DFT results

r²SCAN run on Pd2Sn4Sr3 (C2/m, monoclinic), (0 1 0) surface plane, terminated by Pd2Sn4Sr3 over Pd2Sn4Sr3 finished: surface energy = 0.77 J/m^2
r²SCAN run on Cu3Si (Pmmn, orthorhombic), (0 0 1) surface plane, terminated by 2 Cu over Si finished: surface energy = 1.20 J/m^2
r2SCAN+rVV10 run on La3CBi (Pnma), (100) surface, ending in La over La and C finished: surface energy = 1.09 J/m^2
r²SCAN run on Sc4CSb2 (I4/mmm), (103) surface, ending in half a plane of Sc over Sc and Sb finished: surface energy = 1.24 J/m^2
r²SCAN run on Mn6Ge2B (P-62m), (10-10) surface, ending in Mn over Ge finished: surface energy = 1.64 J/m^2
r²SCAN run on K3YV2O8 (P-3m1), (01-12) surface, ending in O over KO finished: surface energy = 0.51 J/m^2
r²SCAN run on CrMg5Rh6 (Immm, orthorhombic), (0 1 1) surface plane, terminated by half a layer of Mg over Rh, Mg and Rh finished: surface energy = 1.88 J/m^2
r²SCAN run on Cs2N12Zn (Pca2_1, orthorhombic), (0 1 0) surface plane, terminated by Cs (out of Cs2N2) over half a layer of N, half a layer of N, half a layer of N, CsN2 (out of Cs2N2) and N finished: surface energy = 0.20 J/m^2
r²SCAN run on CCo2Ga2La2 (C2/m, monoclinic), (1 0 0) surface plane, terminated by Ga (out of CoGa) over Co (out of CoGa) and La finished: surface energy = 1.63 J/m^2
r²SCAN run on Ir2Mg3PtY3 (P-62m, hexagonal), (10-10) surface plane, terminated by Y over Ir finished: surface energy = 1.27 J/m^2
r2SCAN+U run on tavorite FFeO4S (C2/c, monoclinic), (1 1 -1) surface plane, terminated by O over S, O and 2 O finished: surface energy = 0.48 J/m^2
r²SCAN run on CaGaN (P4/nmm, tetragonal), (1 1 0) surface plane, terminated by CaGaN over CaGaN finished: surface energy = 0.63 J/m^2
r²SCAN run on Ca5Si4 (C2/m, monoclinic), (0 1 0) surface plane, terminated by Ca5Si4 over Ca5Si4 finished: surface energy = 1.08 J/m^2
r2SCAN+rVV10 run on BeCd3Te4 (I-42m, tetragonal), (1 0 2) surface plane, terminated by Te over Cd3BeTe2 finished: surface energy = 0.40 J/m^2
r2SCAN+U run on MnSb2O6 (P-31m), (0001) surface, ending in half a plane of Mn over 3 O finished: surface energy = 0.70 J/m^2
r2SCAN+rVV10 run on MgPSeS2 (C2/m), (001) surface, ending in Se over 2 S finished: surface energy = 0.12 J/m^2